DFT results

ZnPtAsO6 in P-31c by DFT (r2SCAN) -> stiffness coefficient c11 342 GPa, stiffness coefficient c12 166 GPa, stiffness coefficient c13 93.6 GPa, stiffness coefficient c33 179 GPa, stiffness coefficient c44 49.6 GPa, stiffness coefficient c15 -18.3 GPa
Cu3ZnW4O16 in P1 by DFT (r2SCAN) -> stiffness coefficient c44 71.1 GPa, stiffness coefficient c55 46.2 GPa, stiffness coefficient c66 74.0 GPa, stiffness coefficient c14 -8.1 GPa, stiffness coefficient c15 -46.5 GPa, stiffness coefficient c16 -33.1 GPa
KCO2N5 in P21/c by DFT (r2SCAN) -> stiffness coefficient c44 2.6 GPa, stiffness coefficient c55 9.6 GPa, stiffness coefficient c66 12.4 GPa, stiffness coefficient c15 -8.1 GPa, stiffness coefficient c25 -2.4 GPa, stiffness coefficient c35 -5.8 GPa
Ni3Zn2Sn2 in R3m by DFT (r2SCAN) -> stiffness coefficient c11 195 GPa, stiffness coefficient c12 120 GPa, stiffness coefficient c13 82.8 GPa, stiffness coefficient c33 217 GPa, stiffness coefficient c44 37.3 GPa, stiffness coefficient c14 -24.9 GPa